Computed values

Compound  Space group  Theory  Interband ε2 (0.5 eV)  Interband ε2 (0.75 eV)  Interband ε2 (1 eV)  Interband ε2 (1.25 eV)  Interband ε2 (1.5 eV)  Interband ε2 (2 eV)
LaMg3Ge2  C2/m  r2SCAN  66  42  26  18  19  20